compound & symmetry & system & theory & remark & result \\
\hline
polar Pca2₁ HfO$_2$ containing Sc on 12.5% of cation sites together with compensating O-site vacancies on 3.12% of O sites & - & (001) film, equibiaxial strain 0%, one SQS realization, cell contents Hf$_{28}$Sc$_4$O$_{62}$ & r²SCAN+rVV10 & - & volume per cation 33.08 Å^3; average anion off-centring along the polar direction, relative to the fluorite sites 0.242 Å; σ$_{in}$-plane, mean (+ tensile, − compressive) 0.0 GPa \\
amorphous InZnO_x (In/Zn = 1/1) & - & In atom (neighbours O at 2.10, 2.17, 2.18 and 2.20 Å; H at 1.83 Å; nearest metal In at 3.25 Å; 1.83 Å from the defect) at an O vacancy holding one H (charge 0; as H on metal; the missing O was bonded to 3 In; nearest metals In at 2.0 Å, In at 2.3 Å, Zn at 2.8 Å, In at 2.8 Å and Zn at 3.2 Å) & HSE06 on r²SCAN geometries & not checked against measurements; a learned potential made the glass; it may ionize in a larger cell; this method's Ga and In couplings were 30 to 70% too small in two measured radicals; the isotropic part lacks core polarization; this form is never the stable one in HSE06 & Fermi contact term for ¹¹⁵In -49.8 MHz; ¹¹⁵In hyperfine interaction along the principal axis of weakest coupling -41.4 MHz; principal value of A(¹¹⁵In) with the second-largest magnitude -53.3 MHz; strongest principal hyperfine coupling to the indium-115 nucleus -54.6 MHz \\
an N vacancy near the interface of SiO2 on Si3N4 (model 2) & - & 2.2 Å into the amorphous Si3N4 from interface 2, at a site bonded to 3 Si & hybrid DFT (HSE06) & one site in one model; a metastable level; this method missed its lab check & charge transition level above the a-Si$_3$N$_4$ VBM for 0 → -1, at the fixed geometry of the initial charge state 3.64 eV; lattice relaxation energy following the vertical 0 → -1 transition 1.04 eV; charge transition level above the a-Si$_3$N$_4$ VBM for -1 → 0, at the fixed geometry of the initial charge state 1.60 eV; lattice relaxation energy following the vertical -1 → 0 transition 0.99 eV; configuration coordinate displacement ΔQ for the 0/-1 transition 1.7 amu^½ Å \\
bare MgO(100) & - & ordered monolayer of C6H6O (R-OH → RO* + H*, R = phenyl, H* on a surface anion), 4.55 molecules per nm², 2 per cell & rev-vdW-DF2 & not checked against measurements; protons moved, so the layer isn't quite the equation's product & energy change per molecule on reaction of the gas with the uncoated surface (negative if energy is released) -1.03 eV; areal reaction energy ΔE/A (uncoated surface and gas as reference, ΔE < 0 favorable) -4.7 eV/nm² \\
bare, unpassivated (001) surface of the monoclinic polymorph of HfO$_2$ & - & Si atom (bonded to 4 O, and to O of the surface) of intact adsorbed Si(OEt)4, surface coverage 0.95 nm⁻² & r²SCAN+rVV10 & the surface is metastable, as it has a lower form; partly dissociated, with a bond stretched by over 18%; at best metastable, as a reacted form is lower & minimum Si–O bond length 1.63 Å; length of the longest silicon–oxygen bond 1.95 Å; silicon–oxygen bond distance to the surface 1.65 Å; vertical position with respect to the top non-H surface atom prior to adsorption 1.1 Å \\
rutile SnO$_2$ & #136 & complex formed by a niobium-on-tin substitution and a zinc-on-tin substitution, charge 0, spin 1/2, about Cs symmetry, nucleus: Sn with 6 O at 2.04 to 2.09 Å, 4.82 Å from the atom with the most spin, mean of 2 alike & hybrid DFT (HSE06) & - & spin density integrated over the atom's Voronoi cell 0.000 electrons \\
bare WO$_3$(001) slab of the monoclinic polymorph & - & reaction InMe3 → InMe2* + Me* (dissociative adsorption), A = 1.08 nm² per surface cell & RPBE//r²SCAN+rVV10 & r2SCAN+rVV10 missed its lab check on barriers; a higher saddle may lie on the way; a lower path may exist; the saddle covers only a later part of the step; the saddle covers only part of the step & activation energy of the reverse reaction -0.03 eV \\
alpha-Al$_2$O$_3$ & #167 & complex formed by a carbon-on-oxygen substitution and a carbon-on-oxygen substitution, charge 0, spin 1, about C1 symmetry, nucleus: Al with 3 O at 1.77 to 1.83 Å and 2 C at 1.94 to 1.98 Å, 1.94 Å from the atom with the most spin & r²SCAN on HSE06 geometries & - & ²⁷Al quadrupolar coupling constant -10.0 MHz; spin density integrated over the atom's Voronoi cell 0.096 electrons \\